bare Cu(111) surface, reaction Hf(NMe2)4 → C8H23HfN4* + H* (by C-H scission; Hf(NMe2)4 = tetrakis(dimethylamido)hafnium) at a full inhibitor layer of 3-hexyne (bound by hexyne → C6H9* + ½ H2; 2.7 per nm²), 1.48 nm² cell, gas at 10 Pa
functional: transition-state theory on optB88-vdW//r2SCAN+rVV10
remark: not checked against measurements; a product has no bond to the surface, and might desorb; an unconfirmed saddle; assumes that the H is carried off; the inhibitors move aside, over an unknown barrier; with estimated vibrations
log10 of the net rate per site in s⁻¹ at 150 °C, ignoring competing reactions: -14.3
log10 of the net rate per site in s⁻¹ at 250 °C, ignoring competing reactions: -12.6
log10 of the net rate per site in s⁻¹ at 350 °C, ignoring competing reactions: -11.5

HF-induced splitting of SiF$_3$-OSiF$_3$ (SiO$_2$ model cluster) at its Si–O bond under aqueous conditions, 3 further explicit waters, etchant at 1 mol/L, associative path
functional: ωB97M-V/C-PCM//B3LYP-D4
remark: this method missed its lab check
largest free energy barrier at 25 °C measured from the reactants or any preceding minimum: 29.0 kJ mol⁻¹
log10 of the per-bond transition state theory rate in s⁻¹ at 25 °C in 1 M etchant: 7.7

the second intermediate in the aqueous cleavage of the Si-C bond of Si(OH)3-CH(SiH3)2 (a cluster model of SiC or SiCO) by acid hydrolysis with H3O⁺, 3 further explicit waters, etchant at 1 mol/L, dissociative path; at this point: with the bond broken and nothing in its place
functional: B3LYP-D4/C-PCM
d(Si–C) for the bond to the leaving group: 3.886 Å

gas-phase ion-pair dissociation e⁻ + IrOBr$_4$ → IrOBr$_3$⁺ + Br⁻ + e⁻
functional: CCSD(T)//ωB97X-D3(BJ)
remark: not checked against measurements; some of this molecule's thresholds have a large triples correction
minimum energy thermochemically required for the reaction at 0 K: 7.10 eV

Si2ON2 [Cmc21], Bi on Si's site
functional: DD-RSH-CAM
d$_{NN}$(Bi–O) at q = -4: 2.50 Å
off-center displacement of Bi (charge state -4): 1.50 Å
d$_{NN}$(Bi–O) at q = -5: 2.28 Å
off-center displacement of Bi (charge state -5): 1.71 Å

freestanding (111)-oriented film of R3-phase HfO$_2$ (4 cation layers thick), indexed on a 5.1 × 5.1 × 5.1 Å cell, bare, faces named by its polarization as cut
functional: r2SCAN+rVV10
remark: not checked against measurements; the film left that phase as it relaxed, and what it became depends on the search
average metal–oxygen bond distance for O bonded to 2 cations at the positively poled surface: 2.01 Å
avg. Bader charge of O (CN = 2, +P surface): -1.29 e
average metal–oxygen bond distance for O bonded to 3 cations at the positively poled surface: 2.15 Å
avg. Bader charge of O (CN = 3, +P surface): -1.34 e
average metal–oxygen bond distance for O bonded to 4 cations at the positively poled surface: 2.16 Å
avg. Bader charge of O (CN = 4, +P surface): -1.34 e

the reaction AlFI* → AlI* + F* on Al/Ir-terminated IrAl(110)
functional: rev-vdW-DF2
remark: this method puts whole depositions too far uphill
ΔE of reaction with adsorbates at infinite separation: 0.90 eV

atomic H adsorbed on Si-terminated tetragonal MoSi2(112) precovered with 14.5 F per nm², 1.24 nm² cell
functional: r2SCAN+rVV10//rev-vdW-DF2
remark: the same calculation in rev-vdW-DF2 missed its lab check on clean surfaces; the surface itself rearranges; the layer has a lower arrangement that the search missed; may include a further rebuilding of the surface
formation energy with H$_2$(g) as the reference state: -0.36 eV
shift in adsorption energy vs. the clean surface (positive if weaker): 0.27 eV